Calculated properties

At the HSE06-D3//r2SCAN+rVV10 level, SiCl4 adsorbed on dried amorphous SiO2, with strained, exposed Si and 1.4 free OH per nm² (coverage 0.69 per nm², reacted: split into SiCl3 (on O) and Cl (on Si), 1 Si-Cl bond opened) (remark: the same calculation in r2SCAN+rVV10 missed its lab check; one small patch, and a learned potential made the glass; the surface is metastable, as it has a lower form; other products may be lower) shows a reactive adsorption energy E_ads vs. gas-phase adsorbate (more negative = stronger binding) of -3.54 eV.